DFT results

According to r2SCAN+rVV10, the 197Au Mössbauer parameters of Au2La2Sb [P4/mbm, no. 127] has an Au quadrupole splitting of 1.44 mm/s, a gold electric field gradient (Vzz) of 12.4 ×10²¹ V/m² and an EFG asymmetry parameter η at the Au site of 0.76.